With r2SCAN+rVV10 shifted to the HSE06 gap, we obtain for RhMgKCl₆ (space group P312) a long-wavelength refractive index of 1.81, an electronic contribution to the dielectric constant of 3.27, a real refractive index (589 nm) of 1.86, a Δn (long-wavelength limit) of 0.038, a birefringence at a wavelength of 589 nm of 0.049 and an Abbe coefficient of 21.
With r2SCAN+U+rVV10, we obtain for MnTl₃Rb₃Cl₈ (space group R3̄m) an in-plane electron effective mass m*ab of 1.5 m₀ and an electron effective mass along c of 1.2 m₀.